WC predicts that the (010) surface of Au3GaSn in P21/m (4.2 Å film) has a DOS within ~0.2 eV of EF of 0.361 states/eV per atom.
PBEsol predicts that the InCuLa(10-10) surface in P-62m (6.4 Å film) has a DOS within ~0.2 eV of EF of 0.981 states/eV per atom.
r2SCAN predicts that the IrSr3N3(0001) surface in P63/m (7.9 Å film) has a DOS within ~0.2 eV of EF of 0.768 states/eV per atom.
r2SCAN predicts that the RhFe2Ti(110) surface in F-43m (8.3 Å film) (remark: doubtful) has a DOS within ~0.2 eV of EF of 0.685 states/eV per atom, a spin polarization around the Fermi energy of -25.33 % and a max. atomic spin moment ms of 3.120 μ_B.
LDA predicts that IrBaGe in P4/nmm has a DOS within ~0.2 eV of EF of 0.607 states/eV per atom.
HSE06 predicts that BaSi2 in C2/m has a DOS within ~0.2 eV of EF of 0.276 states/eV per atom.
PBEsol gives the In5Au3Sb(010) surface in Imm2 (7.0 Å film) a DOS within ~0.2 eV of EF of 0.416 states/eV per atom.
MS-PBEl gives a (010)-cut slab of Pt2MoSi2Ge (about 9 Å thick (on the ordered crystal's own axes)) a DOS within ~0.2 eV of EF of 0.471 states/eV per atom.